Compound; Symmetry; Case; Functional; Remark; Result
Ta₄ZnGeC₂; No. 187; -; TM; -; average volume per atom 14.0 A^3/atom
AlPd₃; No. 221; -; RPA@r2SCAN; -; ΔHf -0.63 eV atom⁻¹
In₂Ga₂BSb₅; No. 119; -; MACE-MPA-0 (machine-learned potential); without LO-TO splitting; highest optical phonon frequency at Γ 373 cm^-1
GaAl₂N₃; No. 44; uniaxial [001] strain of +0.75%; MACE-MPA-0 (machine-learned potential); -; "strain energy 0.321 meV/atom; uniaxial stress (tension positive) 1.255 GPa"
BP; No. 194; -; r2SCAN; -; "density of electronic states g(E) within roughly 0.2 eV on either side of the Fermi level 0.254 states/eV per atom; mean Fermi velocity ⟨vF⟩ 11.20 10⁵ m/s; ΔE relative to the ZB phase 1347 meV/atom"
SrYGa; No. 139; -; r2SCAN; -; density of electronic states g(E) within roughly 0.2 eV on either side of the Fermi level 0.265 states/eV per atom
RbKBaSrCl₆; No. 146; -; PET-OMAD-S+D3(BJ) (machine-learned potential); -; bulk elastic modulus 22 GPa
Ta3Co2Cu; P-3m1; -; HSE06; doubtful: it includes the strain energy of another functional's geometry; ΔHf 0.23 eV atom⁻¹